Formula & Case & Theory & Remark & Result \\
\hline
interstitial hydrogen at the Σ = 5 (310)[001] symmetrical tilt grain boundary in fluorite-type NiSi$_{2}$ & most stable interstitial site, one solute atom per 0.92 nm² & r2SCAN meta-GGA & not checked against measurements & ΔE$_{seg}$ (bulk interstitial reference in NiSi$_{2}$, negative = segregation favored) -1.26 eV \\
interstitial N in the coincidence interface between Ta-terminated WC-type TaN(0001) and Si-terminated NiSi$_{2}$(111) & one solute atom per 0.88 nm², matched at 7:12 surface cells, rotated by 10.9°, TaN strained by -1% and -1% & RPBE & not checked against measurements; an idealized interface, with no sites tried inside the TaN & minimum segregation energy over all sites, referenced to an interstitial site in bulk NiSi$_{2}$ (negative = attractive) -2.14 eV \\
interstitial C at the metastable form of the coincidence interface of Si-terminated NiSi2(111) with O-terminated α-quartz SiO2(0001) & one solute atom per 0.88 nm², matched at 7:4 surface cells, rotated by 19.1°, SiO2 strained by 2.4% and 2.4% & RPBE & not checked against measurements; an idealized interface, with no sites tried inside the SiO2; the partner has distorted; the clean interface may be only metastable & minimum segregation energy over all sites, referenced to an interstitial site in bulk NiSi$_{2}$ (negative = attractive) -2.27 eV \\
interstitial F at the coincidence interface of Si-terminated NiSi2(111) with Ti-terminated TiN(111) & one solute atom per 0.88 nm², matched at 7:12 surface cells, rotated by 10.9°, TiN strained by -2.8% and -2.8% & RPBE & not checked against measurements; an idealized interface, with no sites tried inside the TiN & minimum segregation energy over all sites, referenced to an interstitial site in bulk NiSi$_{2}$ (negative = attractive) -2.26 eV \\